First-principles data

We ran r2SCAN on HfZr₂NiPd₃As₄ (No. 6) and found that its absolute value of the nuclear quadrupole coupling constant of nickel is 9.14 MHz and its frequency of the uppermost Ni NQR line is 4.63 MHz.
We ran r2SCAN on Hf₃B₂Bi (No. 194) and found that its absolute value of the nuclear quadrupole coupling constant of bismuth is 679 MHz and its frequency of the uppermost Bi NQR line is 113 MHz.
When Bi₂InTe₄ (No. 166) is calculated with r2SCAN+rVV10, the absolute value of the nuclear quadrupole coupling constant of indium is 3.99 MHz and the frequency of the uppermost In NQR line is 0.665 MHz.
We ran r2SCAN+rVV10 on CsNaWS4 (P21/m) and found that its absolute value of the nuclear quadrupole coupling constant of sodium is 1.29 MHz, its frequency of the uppermost Na NQR line is 0.701 MHz, its electric field gradient V_zz at W is 3.67 ×10²¹ V/m² and its asymmetry parameter of the electric field gradient at W is 0.96.
We ran r2SCAN on BiGaSeO₆ (No. 163) and found that its absolute value of the nuclear quadrupole coupling constant of gallium is 12.3 MHz, its frequency of the uppermost Ga NQR line is 6.17 MHz, its electric field gradient V_zz at Se is 1.20 ×10²¹ V/m², its asymmetry parameter of the electric field gradient at Se is 0.00, its electric field gradient V_zz at O is 14.2 ×10²¹ V/m² and its asymmetry parameter of the electric field gradient at O is 0.65.
We ran r2SCAN on Th(SO₄)(OH)₂ (No. 62) and found that its absolute value of the nuclear quadrupole coupling constant of hydrogen is 0.289 MHz, its frequency of the uppermost H NQR line is 0.219 MHz, its electric field gradient V_zz at S is 0.46 ×10²¹ V/m², its asymmetry parameter of the electric field gradient at S is 0.79, its absolute value of the nuclear quadrupole coupling constant of sulfur is 0.765 MHz and its frequency of the uppermost S NQR line is 0.420 MHz.
When C₁₆H₁₄ClNO₃S (No. 1) is calculated with r2SCAN+rVV10, the absolute value of the nuclear quadrupole coupling constant of sulfur is 27.6 MHz, the frequency of the uppermost S NQR line is 15.1 MHz, the electric field gradient V_zz at Cl is 34.6 ×10²¹ V/m², the asymmetry parameter of the electric field gradient at Cl is 0.10, the absolute value of the nuclear quadrupole coupling constant of chlorine is 68.4 MHz and the frequency of the uppermost Cl NQR line is 34.2 MHz.
We ran r2SCAN+rVV10 on CsAuThSe₃ (No. 63) and found that its absolute value of the nuclear quadrupole coupling constant of thorium is 902 MHz and its frequency of the uppermost Th NQR line is 267 MHz.